DFT results

With r2SCAN, we obtain for Sn2RuLa (P21/m, no. 11) a Ru–Sn nearest-neighbor distance of 2.56 Å and a La–Ru nearest-neighbor distance of 3.36 Å.
Calculations on AgPdTi (P4/nmm, no. 129) with r2SCAN yield a Ti–Pd nearest-neighbor distance of 2.62 Å and a NN Ag–Ag separation of 2.81 Å.
Calculations on Zn5CuTi2 (I4/mmm, no. 139) with r2SCAN yield a Cu–Zn nearest-neighbor distance of 2.59 Å, a NN Zn–Zn separation of 2.59 Å and a Ti–Zn nearest-neighbor distance of 2.77 Å.
With r2SCAN, we obtain for IrRh2Cr (P4/mmm, no. 123) a Cr–Ir nearest-neighbor distance of 2.68 Å and a NN Rh–Rh separation of 2.68 Å.